Simulation summary

WC predicts that the (0001) surface of Ti3N2 (R-3c) (9.5 Å film) has a work function Φ of 4.28 eV.
LDA predicts that a neutral P interstitial in NiP3 (Im-3) (32-atom cell, Ni-rich) (remark: doubtful: it includes the strain energy of another functional's geometry) has a ΔE_f of 2.14 eV.
PBE gives InAlO3 (Cm) a mean atomic volume of 11.9 Å^3/atom.
PBE gives the (10-10) surface plane of WN (tungsten nitride) (P6_3mc, no. 186) (thickness t = 7.6 Å) a mean nearest-neighbour (NN) spacing of 1.981 Å, a geometric slab thickness excluding atomic radii of 5.969 Å and a minimum nearest-neighbour distance of 1.925 Å.
r2SCAN gives a sheet of Cr2O2BrCl a maximum local spin moment of 2.448 μ_B and an E_mix (reference: CrOBr and CrOCl sheets of the same type) of -2.493 meV per atom.
r2SCAN gives ZrGe2Si3O12 (P1, no. 1) an average ε_∞ of 2.707 and a mean long-wavelength refractive index of 1.645.
PBEsol gives the (010) surface plane of Mn2CoNiP2 (manganese cobalt nickel phosphide) (P2_1/m, no. 11) (thickness t = 5.1 Å) a D(E) averaged from about 0.2 eV below to about 0.2 eV above E_F of 0.722 states/eV per atom, a spin polarization near E_F of -7.93 % and a maximum local spin moment of 2.972 μ_B.
PBE predicts that MnFeSe2 (manganese iron selenide) (P-4m2, no. 115) has a D(E) averaged from about 0.2 eV below to about 0.2 eV above E_F of 0.630 states/eV per atom, a mean carrier speed at the Fermi energy of 3.118 10⁵ m/s, a spin polarization near E_F of 18.93 % and a maximum local spin moment of 2.040 μ_B.
PET-OMat-S (machine-learned potential) predicts that OsRu3P8 (osmium ruthenium phosphide) (C2/m, no. 12) has a formation enthalpy of -0.60 eV per atom.
LDA gives a tellurium-on-sulfur substitution (next to 3 Nb) in NbSnS4 (niobium tin sulfide) (P-3m1, no. 164) (substitution level 1/16) (remark: doubtful: it includes the strain energy of another functional's geometry) a substitution energy of 1.01 eV.
PBEsol gives the (11-20) surface plane of SnZnSeTe (R3m, no. 160) (thickness t = 4.1 Å) a calculated band gap of 1.49 eV.
PBEsol gives a neutral missing nitrogen atom (next to 6 Nb) in HfNb3N4 (hafnium niobium nitride) (P-6m2, no. 187) (32-atom simulation cell) a mean radial displacement of the defect's first coordination shell (positive outward) of 0.000 Å and a displacement d_max of the most displaced host atom of 0.043 Å.